Calculated properties

r2SCAN meta-GGA predicts that Ni substituting for Cu at the (101)[010] symmetric tilt grain boundary in θ-CuAl2 (substituting for Cu 2.0 Å from the boundary plane, one solute atom per 0.92 nm²) (remark: not checked against measurements; a lower structure of the clean boundary exists) has a segregation energy relative to a substitutional site in bulk CuAl2 (negative = favorable segregation) of -0.10 eV.
r2SCAN meta-GGA predicts that Mn substituting for Cu at the coincidence interface of Al-terminated θ-CuAl2(001) with O-terminated α-quartz SiO2(0001) (Cu replaced by a solute atom 2.1 Å from the interface, coverage one solute per 1.08 nm², 3 and 5 surface cells matched, relative rotation 15°, SiO2 strained 3.5% and -0.4%) (remark: not checked against measurements; an idealized interface, with no sites tried inside the SiO2; the partner has distorted) has a segregation energy relative to a substitutional site in bulk CuAl2 (negative = favorable segregation) of -0.04 eV.
r2SCAN meta-GGA predicts that S substituting for Cu at the metastable form of the coincidence interface of Al-terminated θ-CuAl2(001) with N-terminated WC-type TaN(0001) (Cu replaced by a solute atom 2.2 Å from the interface, coverage one solute per 1.08 nm², 3 and 15 surface cells matched, relative rotation 15°, TaN strained 0.1% and -3.7%) (remark: not checked against measurements; an idealized interface, with no sites tried inside the TaN; the clean interface may be only metastable; a lower structure may exist) has a segregation energy relative to a substitutional site in bulk CuAl2 (negative = favorable segregation) of -1.70 eV.
r2SCAN+rVV10 gives S substituting for Cu at the coincidence interface of Al-terminated θ-CuAl2(001) with two sheets of graphene (one solute per 1.08 nm² of interface, 3:20 surface-cell match, rotation angle 15°, graphene under 3.5% and -0.4% in-plane strain) (remark: not checked against measurements; an idealized interface, with no sites tried inside the graphene; the solute relaxes over 1 Å off that site) a solute segregation energy to the energetically preferred site from a substitutional site in bulk CuAl2 (negative if bound) of -1.82 eV.
r2SCAN meta-GGA gives S substituting for Cu at the coincidence interface of Al-terminated θ-CuAl2(001) with TiN(001) (substituting for Cu 1.5 Å from the interface plane, one solute atom per 0.72 nm², matched at 1:4 surface cells, rotated by 0°, TiN strained by 0.3% and 0.3%) (remark: not checked against measurements; an idealized interface, with no sites tried inside the TiN; the solute relaxes over 1 Å off that site) a segregation energy relative to a substitutional site in bulk CuAl2 (negative = favorable segregation) of -0.70 eV.
r2SCAN meta-GGA gives Al substituting for Cu at the coincidence interface of Al-terminated θ-CuAl2(001) with Ti(0001) (substituting for Cu 2.2 Å from the interface plane, one antisite atom per 1.08 nm², matched at 3:15 surface cells, rotated by 15°, Ti strained by 0.1% and -3.6%) (remark: not checked against measurements; an idealized interface, with no sites tried inside the Ti; the partner has distorted; the host has moments that may be an artifact; the interface was relaxed in a higher electronic state) a segregation energy relative to a substitutional site in bulk CuAl2 (negative = favorable segregation) of -0.28 eV.